DFT results

BeZnS2 (space group P-4m2), -1.5% uniaxial strain along [001] | mBEEF | energy relative to the unstrained cell: 0.615 meV/atom | uniaxial stress, positive in tension: -0.845 GPa